Within HSE06, a Zn–Zn defect pair (Zn_{Al}–Zn_{Al}) in α-aluminum(III) oxide (space group #167) (q = -1, S = 1/2, approximately C1 symmetry) (remark: HSE06, which gave the structure, may spread the hole too far) is found to have a N↑ − N↓ summed over all Al atoms of -0.01 electrons, a N↑ − N↓ summed over all O atoms of 0.90 electrons and a N↑ − N↓ summed over all Zn atoms of 0.11 electrons.
Within HSE06, a Zn–Si defect pair (Zn_{Al}–Si_{Al}) in wurtzite aluminium nitride (q = +1, S = 1/2, approximately C1 symmetry) is found to have a N↑ − N↓ summed over all Al atoms of 0.00 electrons, a N↑ − N↓ summed over all N atoms of 0.95 electrons, a N↑ − N↓ summed over all Si atoms of 0.00 electrons and a N↑ − N↓ summed over all Zn atoms of 0.05 electrons.